Calculated properties

## wurtzite AlN, Be substitutional on Al complexed with a Zr substitutional on Al, charge +1, spin 1/2, about C1 symmetry, nucleus: Al with 4 N at 1.87 to 1.89 Å, 1.88 Å from the atom with the most spin
HSE06 hybrid DFT results
remark: the isotropic part lacks core polarization
²⁷Al isotropic hyperfine coupling constant: -27.9 MHz
axial part b of the aluminum-27 hyperfine interaction (A∥ = A_iso + 2b): 1.14 MHz